MACE-MPA-0 (machine-learned potential) gives Li₅SbO₅ in C2/m, monoclinic a ΔH_f of -2.00 eV per atom. PBEsol predicts that Mg5Bi in R32 has a ΔH_f of -0.05 eV per atom. BEEF-vdW gives CrV2MoN4 in P3m1 (remark: doubtful: it includes the strain energy of another functional's geometry) a ΔH_f of -0.68 eV per atom. PBEsol predicts that Sc₃PTe in P2₁/m, monoclinic has a ΔH_f of -1.17 eV per atom. mBEEF predicts that MoCuAl2 in P4/mmm has a ΔH_f of -0.30 eV per atom. MACE-MPA-0 (machine-learned potential) predicts that K₂Mg₂Si₂O₇ in P3̄1m, trigonal has a ΔH_f of -2.71 eV per atom. r2SCAN predicts that Zr₂Ti₂C₃N in R3̄m, rhombohedral has a ΔH_f of -1.23 eV per atom. PET-OMAD-S (machine-learned potential) predicts that Pt₄Ag in C2/m, monoclinic has a ΔH_f of 0.03 eV per atom.